First-principles data

compound  space group  functional  result
Sc4As3  I4/mmm  r2SCAN+rVV10  enthalpy of formation -1.4 eV/atom
Cu3Re4O12  Im-3  r2SCAN+U  net magnetic moment μ 0.1 μB per atom
Ra2SiO4  P213  r2SCAN  net magnetic moment μ 0.0 μB per atom
K2 Se8 Ti5  Pm, monoclinic  r2SCAN  enthalpy of formation -1.4 eV/atom
S3 Sb3 Se1  P-1, triclinic  r2SCAN+rVV10  mean atomic volume 28 Å³/atom
Ac2 Mn1 Ni1 O6  R-3, rhombohedral  r2SCAN+U  net magnetic moment μ 0.5 μB per atom
Mn3 O6 W1  Pa-3, cubic  r2SCAN+U  ρ_calc 5.67 g/cm³; energy relative to competing phases 42 meV atom⁻¹
Nb1 P1 Se1 Te3  P4/nmm, tetragonal  r2SCAN+rVV10  computed band gap Eg 0.0 eV